Simulation summary

compound; symmetry; functional; calculated min. direct gap [eV]
KCs₂HSe₂O₈; C2/m, no. 12; PBEsol+D3(BJ); 4.132